At the HSE06 level, the F_O–Mg_Ga pair in monoclinic gallium(III) oxide (charge +1, spin 1/2, on the O site with 3 Ga at a mean 1.91 Å and the Ga site with 6 O at a mean 2.00 Å, about C1 symmetry, nucleus: O with 2 Ga at 1.92 to 2.11 Å and 1 Mg at 2.13 Å, with the most spin) shows an isotropic ¹⁷O hyperfine coupling a of -52.9 MHz, an axial ¹⁷O hyperfine coupling b (A∥ = a + 2b) of -129 MHz, a quadrupole coupling eQVzz/h of ¹⁷O of -14.0 MHz, a field-gradient asymmetry η of 0.40, a net spin on the atom (in its Voronoi cell) of 0.875 electrons and a net s spin on the atom (in its PAW sphere) of 0.013 electrons.

According to PBE0-D3(BJ)/SMD//B3LYP-D4, the aqueous cleavage of the Si-Sb bond of Si(OH)3-SbH2 (a cluster model of antimony-doped silicon) by HF (associative pathway, 3 additional explicit waters, etchant concentration 1 mol/L) (remark: this method missed its lab check) has a Gibbs energy of the reactant complex relative to the separated reactants (25 °C) of 16.1 kJ/mol, a Gibbs energy of the first transition state relative to the separated reactants (Si-F forms and 2 H transfers, 25 °C) of 54.1 kJ/mol, a Gibbs energy of the first intermediate relative to the separated reactants (adduct, 25 °C) of 38.6 kJ/mol, a Gibbs energy of the second transition state relative to the separated reactants (Si-Sb breaks, 25 °C) of 47.6 kJ/mol, a Gibbs energy of the second intermediate relative to the separated reactants (with the bond broken and a new group on the center, 25 °C) of 16.0 kJ/mol and a Gibbs energy of the third transition state relative to the separated reactants (H transfer, 25 °C) of 17.1 kJ/mol.